HgZn7Te8 (Pm), +1.5% biaxial strain in the (010) plane by PBEsol => theoretical band-gap energy 0.60 eV